HSE06 + spin-orbit coupling predicts that hole transport in monoclinic In₃AsP₂ (Cc) has a thermopower at 300 K for a doping level of 1e+18 cm⁻³ of 466 μV K⁻¹, a thermopower at 300 K for a doping level of 1e+19 cm⁻³ of 274 μV K⁻¹, a thermopower at 300 K for a doping level of 1e+20 cm⁻³ of 121 μV K⁻¹ and a thermopower at 300 K for a doping level of 1e+21 cm⁻³ of 45 μV K⁻¹.
r2SCAN + spin-orbit coupling predicts that holes in PdSO4 (C2/c) (remark: The undoped crystal's own electrons and holes change the coefficient by 10 μV/K or more up to 10¹⁸ per cm³ at 900 K, and the second set's often at heavier doping and lower temperature too. Those values hang on the gap, and on giving electrons and holes the same relaxation time. r2SCAN usually makes a gap too narrow. HSE06 gives these bands a gap of 3.15 eV; The holes are so heavy that they may hop rather than move in bands, which the calculation assumes) has a thermopower at 300 K for a doping level of 1e+18 cm⁻³ of 770 μV K⁻¹, a thermopower at 300 K for a doping level of 1e+19 cm⁻³ of 572 μV K⁻¹, a thermopower at 300 K for a doping level of 1e+20 cm⁻³ of 375 μV K⁻¹ and a thermopower at 300 K for a doping level of 1e+21 cm⁻³ of 184 μV K⁻¹.
r2SCAN + spin-orbit coupling predicts that conduction-band electrons in wolframite indium niobate has a thermopower at 300 K for a doping level of 1e+18 cm⁻³ of -666 μV K⁻¹, a thermopower at 300 K for a doping level of 1e+19 cm⁻³ of -468 μV K⁻¹, a thermopower at 300 K for a doping level of 1e+20 cm⁻³ of -278 μV K⁻¹ and a thermopower at 300 K for a doping level of 1e+21 cm⁻³ of -113 μV K⁻¹.
r2SCAN + spin-orbit coupling predicts that electrons in La2O2(CN2) (P-3m1) has a thermopower at 300 K for a doping level of 1e+18 cm⁻³ of -645 μV K⁻¹, a thermopower at 300 K for a doping level of 1e+19 cm⁻³ of -447 μV K⁻¹, a thermopower at 300 K for a doping level of 1e+20 cm⁻³ of -252 μV K⁻¹ and a thermopower at 300 K for a doping level of 1e+21 cm⁻³ of -80 μV K⁻¹.
HSE06 + spin-orbit coupling gives electrons in YZnPO (R-3m) a thermopower at 300 K for a doping level of 1e+18 cm⁻³ of -562 μV K⁻¹, a thermopower at 300 K for a doping level of 1e+19 cm⁻³ of -371 μV K⁻¹, a thermopower at 300 K for a doping level of 1e+20 cm⁻³ of -207 μV K⁻¹ and a thermopower at 300 K for a doping level of 1e+21 cm⁻³ of -69 μV K⁻¹.
r2SCAN + spin-orbit coupling gives hole transport in monoclinic ordered ZnSnSb₀.₅As₁.₅ (C2) (remark: The undoped crystal's own electrons and holes change the coefficient by 10 μV/K or more up to 10¹⁸ per cm³ at 300 K, up to 10¹⁹ at 600 K and up to 10¹⁹ at 900 K, and the second set's often at heavier doping and lower temperature too. Those values, of which some even have their sign reversed, hang on the gap, and on giving electrons and holes the same relaxation time. r2SCAN usually makes a gap too narrow. HSE06 gives these bands a gap of 0.46 eV) a thermopower at 300 K for a doping level of 1e+18 cm⁻³ of 284 μV K⁻¹, a thermopower at 300 K for a doping level of 1e+19 cm⁻³ of 182 μV K⁻¹, a thermopower at 300 K for a doping level of 1e+20 cm⁻³ of 84 μV K⁻¹ and a thermopower at 300 K for a doping level of 1e+21 cm⁻³ of 34 μV K⁻¹.
HSE06 + spin-orbit coupling predicts that hole transport in monoclinic V₂O₅ (vanadium pentoxide) (C2/m) has a thermopower at 300 K for a doping level of 1e+18 cm⁻³ of 737 μV K⁻¹, a thermopower at 300 K for a doping level of 1e+19 cm⁻³ of 539 μV K⁻¹, a thermopower at 300 K for a doping level of 1e+20 cm⁻³ of 343 μV K⁻¹ and a thermopower at 300 K for a doping level of 1e+21 cm⁻³ of 159 μV K⁻¹.
HSE06 + spin-orbit coupling predicts that hole transport in orthorhombic LaTaO₄ (lanthanum tantalate) (Pbca) has a thermopower at 300 K for a doping level of 1e+18 cm⁻³ of 534 μV K⁻¹, a thermopower at 300 K for a doping level of 1e+19 cm⁻³ of 342 μV K⁻¹, a thermopower at 300 K for a doping level of 1e+20 cm⁻³ of 197 μV K⁻¹ and a thermopower at 300 K for a doping level of 1e+21 cm⁻³ of 110 μV K⁻¹.